Calculated properties

β-Si3N4 in P63/m, Ge on Si's site, neutral, 1e20 defects/cm³, averaged over directions; PBEsol (partly with r2SCAN force constants) + T-matrix and Boltzmann transport (remark: the same calculation in r2SCAN missed its lab check; this method makes the pure crystal's conductivity far too high); phononic thermal conductivity k_ph at 200 K 128 W/(m·K); phononic thermal conductivity k_ph at 400 K 68.4 W/(m·K); phononic thermal conductivity k_ph at 600 K 47.3 W/(m·K)
BN in F-43m, interstitial O, charge +1, 1 unpaired electron, no free-carrier scattering, 1e20 defects/cm³; HSE06 (partly with r2SCAN force constants) + T-matrix and Boltzmann transport (remark: the same calculation in r2SCAN missed its lab check on dopants that give free carriers; the defect's scattering is probably a little low; leaves out scattering by the defect's spin or reorientation; from a small supercell, whose images affect the defect strongly); phononic thermal conductivity k_ph at 200 K 959 W/(m·K); phononic thermal conductivity k_ph at 400 K 374 W/(m·K); phononic thermal conductivity k_ph at 600 K 295 W/(m·K)
wurtzite zinc oxide, interstitial F atom, charge state -1, free-carrier scattering neglected, defect concentration 1 × 10²⁰ cm⁻³, directionally averaged; r2SCAN + T-matrix and Boltzmann transport (remark: this method missed its lab check on dopants that give free carriers; the defect's scattering is probably a little low); phononic thermal conductivity k_ph at 200 K 56.0 W/(m·K); phononic thermal conductivity k_ph at 400 K 27.1 W/(m·K); phononic thermal conductivity k_ph at 600 K 17.3 W/(m·K)
zinc-blende boron phosphide in F-43m, Si-for-B substitution, net charge +1 per defect, number density 1 x 10^20/cm^3, scattering by free charge carriers excluded; PBEsol (partly with r2SCAN force constants) + T-matrix and Boltzmann transport (remark: the same calculation in r2SCAN missed its lab check on dopants that give free carriers); phononic thermal conductivity k_ph at 200 K 493 W/(m·K); phononic thermal conductivity k_ph at 400 K 206 W/(m·K); phononic thermal conductivity k_ph at 600 K 137 W/(m·K)
diamond-cubic germanium in Fd-3m, Si on a lattice site, N_defect = 1E+20 cm-3, zero defect charge; HSE06 (partly with r2SCAN force constants) + T-matrix and Boltzmann transport (remark: the same calculation in r2SCAN missed its lab check); phononic thermal conductivity k_ph at 200 K 89.1 W/(m·K); phononic thermal conductivity k_ph at 400 K 43.9 W/(m·K); phononic thermal conductivity k_ph at 600 K 28.8 W/(m·K)
rock-salt magnesium oxide, K-for-Mg substitution, net charge -1 per defect, number density 1 x 10^20/cm^3, scattering by free charge carriers excluded; r2SCAN + T-matrix and Boltzmann transport (remark: this method missed its lab check on dopants that give free carriers; the defect's scattering is probably a little low); phononic thermal conductivity k_ph at 200 K 64.2 W/(m·K); phononic thermal conductivity k_ph at 400 K 32.0 W/(m·K); phononic thermal conductivity k_ph at 600 K 21.1 W/(m·K)
4H-silicon carbide, Ta-for-Si substitution, 1×10²⁰ cm⁻³ defects of charge +1 on quasi-cubic Si sites of the 4H lattice, mean over crystal directions, ignoring scattering by free carriers; r2SCAN + T-matrix and Boltzmann transport (remark: this method missed its lab check on dopants that give free carriers; the defect's scattering is probably a little low); phononic thermal conductivity k_ph at 200 K 181 W/(m·K); phononic thermal conductivity k_ph at 400 K 107 W/(m·K); phononic thermal conductivity k_ph at 600 K 78.3 W/(m·K)
C in Fd-3m, interstitial Fe, charge -1, 1 unpaired electron, no free-carrier scattering, 1e20 defects/cm³; r2SCAN + T-matrix and Boltzmann transport (remark: this method missed its lab check on dopants that give free carriers; leaves out scattering by the defect's spin or reorientation; rough, as its spin state depends on the k-points); phononic thermal conductivity k_ph at 200 K 336 W/(m·K); phononic thermal conductivity k_ph at 400 K 257 W/(m·K); phononic thermal conductivity k_ph at 600 K 257 W/(m·K)